Calculated properties

* NaLu(SO₄)₂ (P2₁/m): r2SCAN electron effective mass 2.00 m_0
* KCaPSe₄ (P2₁/m): r²SCAN + SOC r2SCAN Eg w/ SOC 1.90 eV
* Y4In2O (P21/m): r2SCAN spontaneous magnetization 0.016 T, spin polarization at EF 32 %
* MgV₃(SO₄)₆ (P1): r²SCAN+U magnetic moment per atom 0.15 μ_B/atom
* Sr₅Ta₄O₁₅ (P-3m1): r2SCAN ab-plane hole mass 1.6 m_0, mh* (∥ c) 15 m_0
* PtAu₂Sn₄ (C2/m): r2SCAN C11 158 GPa, C12 57.3 GPa, C13 54.0 GPa, C22 122 GPa, C23 79.0 GPa, C33 123 GPa
* W2CrB2 (P4/mbm): r2SCAN formation energy -0.37 eV/atom
* Mn₃Au₄ (I4/mmm): r2SCAN largest magnetic moment from the spin density integrated over an atomic sphere 4.17 μB